Computed values

- amorphous HfOF2, top Hf atom (originally bonded to 6 F) carrying 1 CO, 1.39 nm² cell: r2SCAN+rVV10 (remark: a state may be metastable; one site of one small amorphous model) Bader charge of the Hf atom 2.85 e, Σq_Bader over the ligands 0.05 e, outward displacement of the Hf atom -0.07 Å, shortest Hf–surface bond length 2.04 Å, CN of Hf to the surface (remaining bonds, excluding ligands) 6